Crystal; Symmetry; Method; Remark; CBM effective mass [m₀]
barium hafnium selenide Ba₂HfSe₄; I4/mmm; PBEsol; doubtful; 0.19
NaPSe₂; R-3m; WC; -; 0.15
magnesium zinc oxide MgZn₅O₆; P-3m1; WC; -; 0.21
VNbGaCrO₈; Cm; r2SCAN; -; 1.63
K2AuH5; I4mm; PBEsol+D3; -; 0.81
SrGe₄Se₅; Immm; PBEsol; -; 0.12
ScGaMgSe₂Te₂; C2; r2SCAN+rVV10; -; 0.54
InB₃N₄; P-43m; TASK; -; 0.81
Mg2PAs3; Cmc21; N12; -; 0.45
ScAuS2; R3m; r2SCAN; -; 0.44
cesium zinc antimonide CsZnSb; R3m; LDA; doubtful; 0.06
scandium gallium aluminum nitride ScGaAlN₃; I4mm; PBEsol; doubtful; 0.24
SiGe3N4O2; P1; PBEsol; -; 0.37
Ca₄GeSe₅; I4; vdW-DF2; -; 0.35
MgBeO2; Cm; PBEsol; -; 0.42
ordered KVBr₂.₅Cl₀.₅; Amm2; r2SCAN; "not the ground state; doubtful"; 1.01
calcium lead telluride CaPbTe₂; P4/mmm; WC; -; 0.13
K₃SeO₄H; P-43m; PBEsol; doubtful: two programs disagree under PBEsol; 2.64
lithium indium aluminum chloride LiIn₂AlCl₆; Fm-3m; LDA (VWN); -; 0.40
MoMgSrCaO₆; F-43m; HSE06; -; 1.05
PbSrSb₂O₄Cl₂; Amm2; PBEsol; -; 0.60
Mg2HgZn5Te8; P3m1; r2SCAN; -; 0.11
SnZn4Se5; I-4; PBEsol; -; 0.54
GaGeP; P3m1; optPBE-vdW; -; 0.05
half-Heusler SnIrTa; -; mBJ; -; 0.30
ordered Ga₀.₅Al₀.₅P₀.₂₅Sb₀.₅As₀.₂₅; C2; PBEsol; doubtful; 0.13
Hf₄N₄AtBr₃; Fmm2; r2SCAN+D3(BJ); -; 0.48
ordered Sc₀.₂₅In₀.₅Al₀.₂₅N; Cmmm; r2SCAN; -; 0.18
potassium rhodium selenide KRhSe₂; P-3m1; HLE17; -; 0.47
gallium tantalum oxide GaTaO₄; F-43m; PBEsol; -; 0.79
ordered ScSi₀.₅Ge₀.₅Se₃; R3; rVV10; -; 0.99
AlGaHgTe₂SSe; P1; PBEsol; -; 0.17